First-principles data

β-silicon nitride (P63/m, no. 176), Sb(Si) center, charge 0, spin 1/2, about Cs symmetry, nucleus: N with 2 Si at 1.70 to 1.71 Å and 1 Sb at 1.99 Å, 1.99 Å from the atom with the most spin
functional: r2SCAN on HSE06 geometries
remark: this charge is never the stable one; in a test radical the isotropic part was over 25% off the all-electron value
isotropic part of the nitrogen-14 hyperfine tensor: 32.2 MHz
axial part b of the ¹⁴N hyperfine interaction (A∥ = a_iso + 2b): 3.83 MHz

wurtzite gallium nitride (P63mc, no. 186), V(Ga) center, charge 0, spin 3/2, about C3v symmetry, nucleus: N with 3 Ga at 1.92 Å, with the most spin, mean of 4 alike
functional: r2SCAN on HSE06 geometries
remark: in a test radical the isotropic part was over 25% off the all-electron value
isotropic part of the nitrogen-14 hyperfine tensor: 18.1 MHz
axial part b of the ¹⁴N hyperfine interaction (A∥ = a_iso + 2b): 10.2 MHz

wurtzite aluminum nitride, H(i)–O(N) complex, charge +1, spin 1/2, about Cs symmetry, nucleus: N with 4 Al at 1.89 to 1.91 Å and 1 H at 2.08 Å, 2.08 Å from the atom with the most spin, mean of 2 alike
functional: DD-PBE0 on HSE06 geometries
remark: this charge is never the stable one
isotropic part of the nitrogen-14 hyperfine tensor: 15.4 MHz
axial part b of the ¹⁴N hyperfine interaction (A∥ = a_iso + 2b): 4.62 MHz
CQ(¹⁴N): 0.44 MHz
∫(ρ↑ − ρ↓) dV over the atom's Voronoi cell: 0.084 electrons

sinoite (disilicon dinitride oxide), Cu(Si) center, charge 0, spin 3/2, about C1 symmetry, nucleus: N with 2 Si at 1.71 Å and 1 Cu at 1.88 Å, 1.88 Å from the atom with the most spin
functional: HSE06
isotropic part of the nitrogen-14 hyperfine tensor: 14.4 MHz
axial part b of the ¹⁴N hyperfine interaction (A∥ = a_iso + 2b): 5.54 MHz
CQ(¹⁴N): 2.05 MHz
quadrupole asymmetry parameter: 0.80
∫(ρ↑ − ρ↓) dV over the atom's Voronoi cell: 0.436 electrons
net s-electron spin within the atom's projector augmented-wave sphere: 0.020 electrons